Simulation summary

zinc-blende InP (F-43m), P on In's site next to P on In's site, charge -2, C1 symmetry / r²SCAN (remark: further local modes may be missing) / mean distance from P to 3 P neighbours (for one of the defect's two P, 64-site cell, one k-point) 2.179 Å / mean distance from P to 2 P neighbours (for the other of the defect's two P, 64-site cell, one k-point) 2.190 Å / net spin magnetic moment 0 μB